Computed values

We ran HSE06 on Mo on In's site in bixbyite In2O3 (space group Ia-3) (charge +2, spin 1/2, on the In site with 6 O at a mean 2.19 Å, about C2 symmetry, nucleus: Mo with 6 O at 1.87 to 2.19 Å, part of the defect and with the most spin) (remark: transition-metal guests' couplings missed their lab check; the orbital term is left out, and may be large) and found that its ⁹⁵Mo principal hyperfine coupling constant of smallest magnitude is 42.3 MHz, its principal value of A(⁹⁵Mo) second largest in magnitude is 71.9 MHz, its ⁹⁵Mo HFC tensor principal component (largest in magnitude) is 161 MHz and its core-polarization contribution to the isotropic ⁹⁵Mo hyperfine constant is 18.9 MHz.